DFT results

| compound | case | method | remark | transition-state energy relative to the separated reactants [eV] | activation barrier from the adsorbed state [eV] |
|---|---|---|---|---|---|
| amorphous SiO₂ with 4.1 OH per 100 Å² of surface | reaction [C2H3O2]* + Ru(dmbd)(CO)3 → [C2H3O2]Ru(dmbd)(CO)2* + CO (Ru(dmbd)(CO)3 = tricarbonyl(2,3-dimethylbutadiene)ruthenium) at a full inhibitor layer of acetic acid (bound by AcOH + OH* → C2H3O2* + H2O; 3.4 per nm²), less one molecule per cell,, 1.45 nm² of surface per supercell | ωB97M-V//r2SCAN+rVV10 | not checked against measurements; an unconfirmed saddle; one patch of a glass that a learned potential made; the slab has a lower form | 0.98 | 1.75 |